With r2SCAN+rVV10, we obtain for free-standing 2H-MoTe2 monolayer with an adsorbed Ti atom (remark: the same atoms are lower as another defect; not checked against measurements) an E_f^0 referenced to hcp titanium of 3.03 eV. With r2SCAN+rVV10, we obtain for Cu-for-S substitution in a freestanding 2H-phase WS2 monolayer (remark: a lower bound, as the guest's own compounds aren't counted; not checked against measurements) an E_form of the neutral defect, W-rich, Cu reference: fcc bulk of 2.85 eV and an E_form of the neutral defect, S-rich, Cu reference: fcc bulk of 4.13 eV. Calculations on Ti-for-S substitution in a freestanding 2H-phase MoS2 monolayer with rev-vdW-DF2 (remark: a lower bound, as the guest's own compounds aren't counted; not checked against measurements) yield a neutral defect formation energy under Mo-rich conditions, with μ_Ti referenced to hcp Ti of 1.32 eV and a neutral defect formation energy under S-rich conditions, with μ_Ti referenced to hcp Ti of 2.66 eV. Calculations on free-standing puckered SnS ML with Ga at one Sn site with rev-vdW-DF2 (remark: a lower bound, as the guest's own compounds aren't counted; not checked against measurements) yield a formation enthalpy of the neutral defect in the Sn-rich limit, with the Ga chemical potential set by solid Ga of 0.64 eV and a formation enthalpy of the neutral defect in the S-rich limit, with the Ga chemical potential set by solid Ga of -0.19 eV. Calculations on I_Se defect in a free-standing 1T-PtSe2 monolayer with HSE06 (remark: a hybrid suits the metal reservoir poorly; a lower bound, as the guest's own compounds aren't counted; not checked against measurements) yield a formation enthalpy of the neutral defect in the Pt-rich limit, with the I chemical potential set by solid I of 0.34 eV and a formation enthalpy of the neutral defect in the Se-rich limit, with the I chemical potential set by solid I of 1.11 eV. With rev-vdW-DF2, we obtain for substrate-free 1L black phosphorus (phosphorene) with one adsorbed P atom (remark: not checked against measurements) a formation energy when neutral (from black P) of 1.49 eV and a formation energy when neutral (with P from the monolayer itself) of 1.38 eV. With r2SCAN+rVV10, we obtain for substitutional Ga on the N site (Ga_N) in freestanding monolayer h-BN (remark: depends on the cell's size; not checked against measurements) a formation energy when neutral (from solid Ga and N2 gas) of 8.87 eV. Calculations on N on S's site in free-standing monolayer GeS (puckered) with r2SCAN+rVV10 (remark: not checked against measurements) yield an E_f(q=0), references N2 gas and α-S of 1.89 eV.